Computed values

formula & symmetry & system & method & remark & result \\
\hline
cubic ordered ZnSe$_{0.25}$S$_{0.75}$ & P$\bar{4}$3m & C$_\text{Se}$, alloy with ordered site occupancies & DFT (r2SCAN) & - & shortest C–Zn separation, defect charge 0 2.05 Å; displacement of C from the lattice site in charge state 0 0.04 Å; shortest C–Zn separation, defect charge -1 2.00 Å; displacement of C from the lattice site in charge state -1 0.02 Å \\
an interstitial N2 molecule in amorphous In-Ga oxide (In:Ga = 1:5) & - & at a site beside a void where it rests at charge 0 as an N2 molecule, with N bonded to no metal, and N bonded to no metal, Fermi level at the conduction band minimum, against N2 gas & HISS & a learned potential made the glass; not checked against measurements; without dispersion; one site in one model; includes a lasting rearrangement of the glass & energy required to form the defect in charge state 0 0.69 eV \\
O dangling bond (backed by one Si) with added F near the interface of SiO2 on Si(001) (model 3) & - & a-SiO$_{2}$ side of interface 1, d = 5.4 Å & HISS & one site in one model; shallow levels aren't counted; a lower structure may be missing; the passivant doesn't stay bonded at the defect; the defect moves or rebonds away from this site & stable charge q for E$_{V}$ ≤ E$_{F}$ ≤ E$_{C}$ of Si -1 e \\
the aqueous oxidation of the Si-Si bond of Si(SiH3)3-SiH3 (a cluster model of silicon) by H2O2 with F⁻ & - & 3 further explicit waters, etchant at 1 mol/L, its parts already together, multistep oxidation & r2SCAN-D4/SMD//B3LYP-D4 & this method missed its lab check; no saddle was found, so a constrained structure stands in for it & ΔG‡ of the first step (concerted Si–F formation and Si–Si cleavage) measured from the separated reactants at 25 °C 69.4 kJ mol⁻¹ \\
m-HfO$_{2}$ & - & Cu$_\text{i}$–Sn$_\text{Hf}$ pair, charge +2, spin 1/2, about C1 symmetry, nucleus: Hf with 7 O at 2.04 to 2.23 Å and 1 Cu at 2.56 Å, 2.56 Å from the atom with the most spin & hybrid DFT (HSE06) & - & Voronoi atomic spin population ρ -0.005 electrons; N$_{d}$↑ − N$_{d}$↓ in the atom's PAW sphere -0.004 electrons \\
amorphous SiO2 with 2.1 OSiMe3 and 2.1 OH per nm² & - & etch step (*O)3Si(OH) + HF(g) + NH3(g) → (*O)2SiF(OH) + *OH + NH3(g) (HF breaking the Si-O back bond, with NH3 as the proton's relay), at the Si that starts bonded to O at 1.60, O at 1.61, O at 1.62 and O at 1.65 Å, whose 1.61 Å bond breaks, 1.45 nm² cell & HSE06-D3(BJ)//r2SCAN+rVV10 with a CCSD(T) cluster correction & not checked against measurements; one patch of a glass that a learned potential made; one site of one small amorphous model & relative energy of the separated products (separated reactants = 0) 0.86 eV; reaction energy ΔE$_{r}$ (free reactants to adsorbed products, desorption excluded) 0.34 eV \\
aluminum substituting for silicon with added hydrogen close to the interface of SiO$_{2}$ with the (0001) and (000-1) faces of 4H-SiC & - & d = 3.2 Å into 4H-SiC, interface 1: SiO$_{2}$/Si-face 4H-SiC(0001) & hybrid DFT (HSE06) & one site in one model; shallow levels aren't counted & most stable charge state from the VBM to the CBM of 4H-SiC 0.00 e \\
transition state of the gas-phase reaction CoCp2 + Si(OH)3(Si(OH)3) → Co(Si(OH)3)Cp + Si(OH)3(cyclo[CHCHCHCHCH]) & - & quartet path; second reactant: a molecular model of an oxygen vacancy, which is an Si-Si bond; surface modeled: silica & ωB97X-D3(BJ) & another of the model's groups binds in the highest saddle, which may lie too low & distance between the Si and C atoms of the bond being made 2.07 Å; MBO of the forming Si–C bond 0.67 \\
the reaction RuCl4* → RuCl3* + Cl* on Al-terminated RuAl(100) precovered with 5.6 Cl per nm² & - & 1.07 nm² cell & rev-vdW-DF2 & this method missed its lab check on clean surfaces' barriers; the barrier may be too high, as the path starts above the reactants' lowest state; the layer rearranges into a higher form than its reference, and a lower one may exist; the search may have missed a lower arrangement of the layer & E$_{a}$ from the adsorbed reactant 0.91 eV; transition-state energy relative to the gas-phase reactant -4.00 eV; change in apparent activation energy relative to the clean surface, both measured from the gas phase 2.31 eV \\
Zn diffusion along the (10-12)[1-210] symmetric tilt grain boundary in hcp Ru & - & - & DFT (r2SCAN) & this method missed its lab check & relative energy of substitutional Zn, referenced to the most stable Zn state there 0.00 eV; excess energy of the Zn_Ru–V_Ru defect complex over the most favorable Zn state there 1.33 eV; interstitial or interstitialcy Zn defect energy, with the most stable Zn state there as zero 3.70 eV \\
gas-phase addition WO2Cl2 + SiH3N(CH3)2 → WO(N(CH3)2)(SiH3O)Cl2 & - & - & PBE0-D3(BJ)//ωB97X-D3(BJ) & not checked against measurements & heat of reaction ΔH at 298 K -109.2 kJ mol⁻¹ \\
Si0.5Ge0.5(100)-(2×1), with one Cl on each dimer atom & - & etch step (*Ge)(*Si)GeCl2 + HCl(g) → (*Ge)GeCl3 + *SiH (HCl breaking the Ge-Si back bond; once the site has reacted with 1 HCl), at the Ge that starts bonded to Cl at 2.17, Cl at 2.18, Si at 2.41 and Ge at 2.45 Å, whose 2.41 Å bond breaks, 1.22 nm² cell & transition-state theory on HSE06-D3(BJ)//r2SCAN+rVV10 & r2SCAN+rVV10 missed its lab check on barriers; a lower path may exist; includes the strain of a crowded layer; one random arrangement of the alloy & log10 of the reaction rate per free site in s⁻¹ from the gas phase at 1 Torr and 25 °C -26.4; log10 of the reaction rate per free site in s⁻¹ from the gas phase at 1 Torr and 250 °C -14.0; log10 of the reaction rate per free site in s⁻¹ from the gas phase at 1 Torr and 600 °C -7.2; log10 of the rate constant in s⁻¹ for reaction from the adsorbed state at 25 °C -20.3; log10 of the rate constant in s⁻¹ for reaction from the adsorbed state at 250 °C -6.8 \\
subsurface carbon occupying an interstitial position in Mo(111) & - & 1.9 C nm⁻², minimum-energy site for 2.15 Å ≤ depth ≤ 4.3 Å & rev-vdW-DF2 & - & lowest of the three vibrational frequencies of C (host atoms fixed) 510 1/cm; ν$_{mid}$(C) (middle of 3 modes, fixed host) 514 1/cm; C local vibrational mode (LVM) frequency, highest of three, host frozen 880 1/cm \\
a-InZnO (In:Zn = 5:1) & - & In atom (bonded to 5 O; 3.78 Å from the defect) at an O vacancy holding one H (charge -1; as H on metal; the missing O was bonded to 4 In; nearest metals In at 1.7 Å, In at 2.4 Å, In at 2.4 Å, In at 2.8 Å and Zn at 3.4 Å) & DFT (r2SCAN) & not checked against measurements; a learned potential made the glass; metals trap two of the electrons, and in HSE06 such forms are almost never as stable as charge +1; without the cell's charged background, about 0.2 eV higher per unit of positive charge; with the core hole its sign may differ & initial-state ΔBE(In 1s) vs. the In mean in the defect-free film 0.12 eV; defect-induced initial-state shift in the In 1s binding energy of the same atom -0.03 eV \\
isolated Ru atom adsorbed on the bare (101) facet of anatase TiO$_{2}$ & - & - & r2SCAN+rVV10 & this method missed its lab check on metal adatoms; a lower site may have been missed; it lies within the top layers, so is no ordinary adatom & adatom binding energy relative to the free atom (negative = bound) -3.100 eV \\
Pd2Si & P-62m & dissolved Mn, rich limits set by the pure elements or spontaneous vacancies, ignoring other compounds & optB86b-vdW on r2SCAN geometries & the same calculation in r2SCAN missed its lab check & activation energy for Pd-vacancy-mediated diffusion at equilibrium under Pd-rich conditions, referenced to the most stable site 4.18 eV; equilibrium E$_{a}$ for Pd-vacancy-assisted diffusion from the ground-state site, Si-rich 1.77 eV \\
amorphous multicomponent oxide with In, Ga and Zn cations in a mole ratio of 3:1:2 & - & O atom (bonded to 3 In and 1 Zn; 3.06 Å from the defect) at interstitial H (charge -1; as H on metal; nearest metals Zn at 1.7 Å, In at 1.8 Å, In at 2.8 Å, In at 2.8 Å and Ga at 3.4 Å) & DFT (r2SCAN) & such values missed their lab check; a learned potential made the glass; usually not the lowest form at this charge; the sign means little, as η is near 1 & electric quadrupole coupling constant C_Q of the O-17 nucleus -1.76 MHz; EFG asymmetry parameter η 0.95 \\
a-GaZnO (Ga:Zn = 1:5) & - & Zn atom (bonded to 4 O at 1.96 to 2.12 Å) (the higher in coupling of 2 such), non-defective cell, melt-quench realization 4 & HSE06 on r2SCAN geometries & such values missed their lab check; a learned potential made the glass & ⁶⁷Zn quadrupolar coupling constant C_Q 38.6 MHz \\
Si(100)-(2×1):Cl with one Cl on each dimer atom & - & etch step (*Si)SiCl3 + Br(g) → *Si• + SiBrCl3(g) (Br• breaking the last Si-Si back bond; once the site has reacted with 2 Cl2), cell area 1.18 nm² & rev-vdW-DF2//r2SCAN+rVV10 & not checked against measurements; includes the strain of a crowded layer; its electronic state is in doubt & desorption energy of the gaseous reaction product 0.31 eV \\
Cl interstitial in amorphous In-Ga-Zn-O (In:Ga:Zn = 1:1:2) & - & averaged across sites & DFT (r2SCAN) & a learned potential made the glass; not checked against measurements; a lower hop is often missed; one hop doesn't show how mobile it is & minimum E$_{a}$ for a single Cl hop (q = -1) 1.49 eV \\
a-GaZnO (Ga:Zn = 1:1) & - & Ga atom (neighbours O at 1.82, 1.83 and 1.88 Å; H at 1.63 Å; nearest metal Ga at 3.03 Å; 1.63 Å from the defect) at an O vacancy holding one H (charge -1; as H on metal; the missing O was bonded to 1 Ga and 2 Zn; nearest metals Ga at 1.7 Å, Zn at 2.0 Å, Zn at 2.3 Å, Zn at 2.8 Å and Ga at 3.6 Å) & r2SCAN ΔSCF & not checked against measurements; a learned potential made the glass; it may ionize in a larger cell; metals trap two of the electrons; without the cell's charged background, about 0.2 eV higher per unit of positive charge & Ga 2p core-level binding energy shift relative to the Ga average in the defect-free film 0.24 eV \\
beta-Ga$_{2}$O$_{3}$ & C2/m & N$_\text{O}$–Hf$_\text{Ga}$ pair, minimum-energy configuration at every charge state & DD-r2SCAN & the pair may not be bound; its two charges lie on unlike sites or axes; not checked against measurements & ε(0/+) − E$_{v}$ 2.53 eV; pressure coefficient of the (+1/0) transition level relative to the valence band maximum 2 meV/GPa; rate of change with pressure of E$_{C}$ − E$_{T}$ for the (+1/0) level 42 meV/GPa \\
amorphous multicomponent oxide with In, Ga and Zn cations in a mole ratio of 5:1:3 & - & O atom (bonded to 2 In and 1 Zn; 3.96 Å from the defect) at an O vacancy holding two H (charge 0; as two H on metals; the missing O was bonded to 2 In and 2 Zn; nearest metals In at 2.1 Å, Zn at 2.3 Å, In at 2.4 Å, Zn at 2.6 Å and Zn at 3.7 Å) & DFT (r2SCAN) & not checked against measurements; a learned potential made the glass; with the core hole its sign may differ & initial-state ΔBE(O 1s) vs. the O mean in the defect-free film -0.29 eV; defect-induced initial-state shift in the O 1s binding energy of the same atom -0.17 eV \\
reaction MoO$_{2}$Br$_{2}$* + H* → MoO$_{2}$Br* + HBr* on Si-terminated tetragonal MoSi$_{2}$(112) precovered with 7.3 H per nm² & - & A = 1.24 nm² & r2SCAN+rVV10//rev-vdW-DF2 & the same calculation in rev-vdW-DF2 missed its lab check on clean surfaces' barriers; the surface itself rearranges; the layer rearranges into a higher form than its reference, and a lower one may exist & activation energy E$_{a}$ (reference: reactants adsorbed separately) 1.56 eV \\